Simulation summary

Ba2CdSe3 (Pnma, no. 62) by r2SCAN+rVV10 -> conduction-band density of states effective mass 0.28 m_e, hole density-of-states effective mass 1.44 m_e, minimum energy separation to the next conduction band for states near the CBM 0.07 eV, electron effective mass in the lightest direction 0.20 m_e, m*e along the heaviest axis 0.41 m_e, energy separation between the CBM and the opposite-spin conduction band edge 0.00 eV
Na2CN2 (C2/m) by r2SCAN+rVV10, without spin-orbit coupling, at 300 K -> conduction-band density of states effective mass 0.71 m_e, hole density-of-states effective mass 3.55 m_e
wurtzite GaAs (P63mc, no. 186) by r2SCAN+rVV10 -> conduction-band density of states effective mass 0.09 m_e, hole density-of-states effective mass 0.86 m_e, minimum energy separation to the next conduction band for states near the CBM 0.01 eV, electron effective mass in the lightest direction 0.08 m_e, m*e along the heaviest axis 0.13 m_e, energy separation between the CBM and the opposite-spin conduction band edge 0.00 eV [measured: GaAs (zincblende, F-43m): electron mass 0.0665 m_e]
InGaSe3 (P61, no. 169) by r2SCAN+rVV10 -> conduction-band density of states effective mass 0.17 m_e, hole density-of-states effective mass 4.56 m_e, minimum energy separation to the next conduction band for states near the CBM 0.32 eV, electron effective mass in the lightest direction 0.17 m_e, m*e along the heaviest axis 0.19 m_e, energy separation between the CBM and the opposite-spin conduction band edge 0.00 eV
CdZn7Se8 (F-43m, no. 216) by a calculation of effective masses (r2SCAN on HSE06's structure, without spin-orbit coupling) -> conduction-band density of states effective mass 0.12 m_e, hole density-of-states effective mass 2.18 m_e, average hole effective mass 0.72 m_e, minimum energy separation to the next conduction band for states near the CBM 1.21 eV, electron effective mass in the lightest direction 0.13 m_e, m*e along the heaviest axis 0.13 m_e
Zn2BeO3 (Cmc21, no. 36) by r2SCAN+rVV10 -> conduction-band density of states effective mass 0.33 m_e, hole density-of-states effective mass 2.11 m_e, minimum energy separation to the next conduction band for states near the CBM 4.05 eV, electron effective mass in the lightest direction 0.33 m_e, m*e along the heaviest axis 0.35 m_e, energy separation between the CBM and the opposite-spin conduction band edge 0.00 eV
SrZn4O5 (P3m1, no. 156) by r²SCAN -> conduction-band density of states effective mass 0.42 m_e, hole density-of-states effective mass 2.60 m_e, minimum energy separation to the next conduction band for states near the CBM 0.67 eV, electron effective mass in the lightest direction 0.26 m_e, m*e along the heaviest axis 5.33 m_e, energy separation between the CBM and the opposite-spin conduction band edge 0.00 eV
MgZn2Te3 (Cc, no. 9) by r2SCAN+rVV10 -> conduction-band density of states effective mass 0.15 m_e, hole density-of-states effective mass 1.50 m_e, minimum energy separation to the next conduction band for states near the CBM 0.35 eV, electron effective mass in the lightest direction 0.15 m_e, m*e along the heaviest axis 0.16 m_e, energy separation between the CBM and the opposite-spin conduction band edge 0.00 eV
andalusite-type Al2GeO5 by r²SCAN -> conduction-band density of states effective mass 0.42 m_e, hole density-of-states effective mass 3.82 m_e, minimum energy separation to the next conduction band for states near the CBM 2.02 eV, electron effective mass in the lightest direction 0.42 m_e, m*e along the heaviest axis 0.44 m_e, energy separation between the CBM and the opposite-spin conduction band edge 0.00 eV
ZnAlAsS (R3m, no. 160) by r2SCAN+rVV10, without spin-orbit coupling, at 300 K -> conduction-band density of states effective mass 0.20 m_e, hole density-of-states effective mass 1.29 m_e
CsBSe3 (P21/c, no. 14) by r²SCAN -> conduction-band density of states effective mass 3.21 m_e, hole density-of-states effective mass 2.28 m_e, minimum energy separation to the next conduction band for states near the CBM 0.00 eV, electron effective mass in the lightest direction 1.71 m_e, m*e along the heaviest axis 3.78 m_e, energy separation between the CBM and the opposite-spin conduction band edge 0.00 eV
beta-BiFeO3 by r2SCAN+U+rVV10, without spin-orbit coupling, at 300 K -> conduction-band density of states effective mass 1.95 m_e, hole density-of-states effective mass 4.12 m_e
LiBS2 (I-42d) by r2SCAN+rVV10 -> conduction-band density of states effective mass 0.43 m_e, hole density-of-states effective mass 0.52 m_e, minimum energy separation to the next conduction band for states near the CBM 2.46 eV, electron effective mass in the lightest direction 0.31 m_e, m*e along the heaviest axis 0.51 m_e, energy separation between the CBM and the opposite-spin conduction band edge 0.00 eV
CaCd4O5 (P-6m2, no. 187) by r²SCAN -> conduction-band density of states effective mass 0.18 m_e, hole density-of-states effective mass 2.66 m_e, minimum energy separation to the next conduction band for states near the CBM 0.60 eV, electron effective mass in the lightest direction 0.17 m_e, m*e along the heaviest axis 0.26 m_e, energy separation between the CBM and the opposite-spin conduction band edge 0.00 eV
KHg(NO3)Cl2 (P63/mmc, no. 194) by r2SCAN+rVV10 -> conduction-band density of states effective mass 3.11 m_e, hole density-of-states effective mass 29.48 m_e, minimum energy separation to the next conduction band for states near the CBM 0.00 eV, electron effective mass in the lightest direction 1.45 m_e, m*e along the heaviest axis 8.58 m_e, energy separation between the CBM and the opposite-spin conduction band edge 0.00 eV
Mg2HgS3 (Cmc21, no. 36) by a calculation of effective masses (r2SCAN on HSE06's structure, without spin-orbit coupling) -> conduction-band density of states effective mass 0.28 m_e, hole density-of-states effective mass 2.63 m_e, average hole effective mass 1.92 m_e, minimum energy separation to the next conduction band for states near the CBM 1.00 eV, electron effective mass in the lightest direction 0.28 m_e, m*e along the heaviest axis 0.31 m_e
Li2SnTeO6 (Pnn2) by r²SCAN -> conduction-band density of states effective mass 0.45 m_e, hole density-of-states effective mass 3.75 m_e, minimum energy separation to the next conduction band for states near the CBM 1.62 eV, electron effective mass in the lightest direction 0.40 m_e, m*e along the heaviest axis 0.59 m_e, energy separation between the CBM and the opposite-spin conduction band edge 0.00 eV
PbCN2 (Pnma, no. 62) by r2SCAN+rVV10, without spin-orbit coupling, at 300 K -> conduction-band density of states effective mass 0.89 m_e, hole density-of-states effective mass 4.78 m_e
tetragonal SiS2 by r²SCAN -> conduction-band density of states effective mass 0.54 m_e, hole density-of-states effective mass 3.28 m_e, minimum energy separation to the next conduction band for states near the CBM 1.15 eV, electron effective mass in the lightest direction 0.39 m_e, m*e along the heaviest axis 0.64 m_e, energy separation between the CBM and the opposite-spin conduction band edge 0.00 eV
2H-CuAlO2 (P63/mmc, no. 194) by r2SCAN+rVV10 -> conduction-band density of states effective mass 0.88 m_e, hole density-of-states effective mass 26.00 m_e, minimum energy separation to the next conduction band for states near the CBM 1.30 eV, electron effective mass in the lightest direction 0.40 m_e, m*e along the heaviest axis 1.37 m_e, energy separation between the CBM and the opposite-spin conduction band edge 0.00 eV
CuHg2AlS4 (I-4, no. 82) by r²SCAN -> conduction-band density of states effective mass 0.12 m_e, hole density-of-states effective mass 2.27 m_e, minimum energy separation to the next conduction band for states near the CBM 1.67 eV, electron effective mass in the lightest direction 0.12 m_e, m*e along the heaviest axis 0.15 m_e, energy separation between the CBM and the opposite-spin conduction band edge 0.00 eV
Ag2SiF6 (C2/m) by r2SCAN+rVV10 -> conduction-band density of states effective mass 0.54 m_e, hole density-of-states effective mass 10.88 m_e, minimum energy separation to the next conduction band for states near the CBM 3.76 eV, electron effective mass in the lightest direction 0.49 m_e, m*e along the heaviest axis 0.60 m_e, energy separation between the CBM and the opposite-spin conduction band edge 0.00 eV
AgPtPS2 (Cmc21) by a calculation of effective masses (r2SCAN on HSE06's structure, without spin-orbit coupling) -> conduction-band density of states effective mass 0.53 m_e, hole density-of-states effective mass 0.64 m_e, average hole effective mass 0.55 m_e, minimum energy separation to the next conduction band for states near the CBM 0.31 eV, electron effective mass in the lightest direction 0.26 m_e, m*e along the heaviest axis 0.53 m_e
Li2CN2 (I4/mmm, no. 139) by r2SCAN+rVV10, without spin-orbit coupling, at 300 K -> conduction-band density of states effective mass 0.89 m_e, hole density-of-states effective mass 2.80 m_e